Simulation summary

SrBa3C8 (C2), under +3.6% shear between [100] and [010] by DD-RSH-CAM+SOC -> computed smallest direct gap 4.882 eV
BiAsSeTe2 (R-3m) by HISS+SOC -> computed smallest direct gap 0.169 eV
HgCu2Br2I2 (P1) by evGW@r2SCAN -> computed smallest direct gap 1.764 eV
ScIn2YN4 (Pm), in the YIn2GaN4 lattice by LAK -> computed smallest direct gap 1.987 eV
NaNO3 (R32) by HSE06 hybrid DFT -> computed smallest direct gap 5.510 eV
Cd4BeSe3Te2 (Imm2), 2 GPa by DD-RSH-CAM -> computed smallest direct gap 1.788 eV
SiC (Imm2), -1.5% biaxial strain parallel to (001) by vdW-DF3-opt1 -> computed smallest direct gap 1.655 eV; vs observed: unstrained SiC (3C, F-43m): smallest direct gap = 6.0 eV (298 K)
Mo2AlInO8 (P-3m1), +1% biaxial strain parallel to (0001), zero out-of-plane strain by r2SCAN meta-GGA -> computed smallest direct gap 3.468 eV